compound; symmetry; system; functional; net spin magnetisation per cell [μB]; highest spin magnetic moment among all atomic sites [μB]
triclinic Ni6V6O19Cl2; No. 1; closely spaced impurity pair; DFT (PBEsol); 10; 1.446
Fr2NaRhF6; Fm-3m; O substituting for F, 1 in 18; DFT (PBEsol); 1; 0.435
In2Si2O7; C2/m; Co substituting for Si, 1 in 8; DFT (PBEsol); 5; 2.961
tetragonal copper aluminium ditelluride; No. 122; substitutional Ta impurity at the Al site (TaAl), 1-in-8 replacement; DFT (PBEsol); 2; 1.155